First-principles data

Crystal, Case, Theory, Remark, "Segregation energy at the most stable site, relative to an interstitial site in bulk CuAl2 (negative = favourable) [eV]"
interstitial C at the Σ5 (310)[001] symmetric tilt grain boundary in θ-CuAl2, one solute atom per 0.91 nm², GGA-PBEsol, not checked against measurements, -0.28